Computed values

A surface Co atom (bonded to 9 Co, and to C of the adsorbate; level with the adsorbate-free surface's top heavy atom; one of 8 alike) beside the adsorbed product of the step AlMe* → Al* + Me* (earlier: AlMe3 monomer dissociates at its bond to Me, then the fragment gives Me to the face) on pristine cobalt (0001) substrate (coverage 1.19 per nm²) was studied in r2SCAN ΔSCF on r2SCAN+rVV10 geometries (remark: its lab check passed, but had no case like this; its calibration, in a metal, may not carry over; the product may have lower forms; about the mean of a spin-split line), where its EB(Co 2p3/2) (EF = 0, calibrated to one experimental line) equals 778.36 eV.